Simulation summary

With GW (G0W0 from PBEsol), we obtain for CuKH$_2$ [C2/m] a theoretical band gap of 2.37 eV.
Calculations on a (1 0 0)-oriented surface of CuSbSe [Pmn2$_1$] (3.8 Å thick film) with vdW-DF-cx yield an electron affinity of 4.22 eV.
With r2SCAN+SOC, we obtain for a neutral In antisite on the Pd site (site 1 of 2) in InAu$_{12}$Pd$_3$ [P4/mmm] (supercell of 32 atoms) a density of states within about 0.4 eV of the Fermi level of 0.341 states/eV per atom.
With DFT-r2SCAN, we obtain for GaSi$_3$Sn$_4$Bi$_4$ [Cm] a density of states within about 0.4 eV of the Fermi level of 0.397 states/eV per atom and a highest zone-centre vibration of the computed cell of 225.1 cm⁻¹.